Calculated properties

PBEsol against the same structure predicts that BaMg₂P₂ (I4/mmm, No. 139) (compare: structure) has an energy in PBEsol above the lower structure in its try's report of 31 meV per atom.